First-principles data

4H-silicon carbide, arsenic incorporated on the silicon sublattice neighboring vanadium incorporated on the silicon sublattice, 4H polytype, charge +1, spin 1/2, on the hexagonal site of Si and the quasi-cubic site of Si, about Cs symmetry, nucleus: Si with 4 C at 1.87 to 1.89 Å, 3.11 Å from the atom with the most spin, mean of 2 alike | HSE06 (remark: the isotropic part lacks core polarization) | isotropic ²⁹Si hyperfine coupling a: -10.4 MHz | axial ²⁹Si hyperfine coupling b (A∥ = a + 2b): -0.78 MHz
ordered Hf$_{0.5}$Zr$_{0.5}$O$_2$ (space group Pc, no. 7), (Al$_{Zr}$ + Ti$_{Hf}$) complex, polar orthorhombic phase, Hf and Zr in alternate (001) planes, charge -2, spin 1/2, about C1 symmetry, nucleus: Zr with 7 O at 2.05 to 2.23 Å, 3.4 Å from the atom with the most spin | HSE06 (remark: hardly checked against measurements for such a metal; the isotropic part is numerically unsure by about 3 MHz; the isotropic part lacks core polarization) | isotropic ⁹¹Zr hyperfine coupling a: -6.28 MHz